When silica (P41212, #92) (low cristobalite, [110] uniaxial tensile loading, transverse and shear stresses relaxed) is calculated with DFT (r2SCAN) (remark: past the first instability in r2SCAN), the Si-O bond length (most elongated bond of this type) under a tensile strain of 7.5% is 1.613 Å, the Si-O bond length (most elongated bond of this type) under a tensile strain of 10% is 1.613 Å, the Si-O bond length (most elongated bond of this type) under a tensile strain of 12.5% is 1.614 Å, the Si-O bond length (most elongated bond of this type) under a tensile strain of 13.1% is 1.614 Å, the Si-O bond length (most elongated bond of this type) under a tensile strain of 13.8% is 1.614 Å and the Si-O bond length (most elongated bond of this type) under a tensile strain of 14.4% is 1.615 Å.